Computed values

We ran PBEsol+DMFT on PtCo2Pd (P4mm) and found that its largest paramagnetic-state d-shell local moment at long times is 1.399 Bohr magnetons, its highest instantaneous on-site magnetic moment of the d electrons is 1.830 Bohr magnetons and its quasiparticle mass enhancement 1/Z is 3.111.

We ran PBEsol+DMFT on VMgGe (P4/nmm, no. 129) (under 6 GPa) and found that its largest paramagnetic-state d-shell local moment at long times is 0.232 Bohr magnetons, its highest instantaneous on-site magnetic moment of the d electrons is 1.897 Bohr magnetons and its quasiparticle mass enhancement 1/Z is 1.298.

We ran PBEsol+DMFT on 2H-VSe2 (P63/mmc) and found that its largest paramagnetic-state d-shell local moment at long times is 0.598 Bohr magnetons, its highest instantaneous on-site magnetic moment of the d electrons is 1.867 Bohr magnetons and its quasiparticle mass enhancement 1/Z is 1.637.

When half-Heusler RhScTe is calculated with PBEsol+DMFT, the largest paramagnetic-state d-shell local moment at long times is 0.025 Bohr magnetons and the highest instantaneous on-site magnetic moment of the d electrons is 1.102 Bohr magnetons.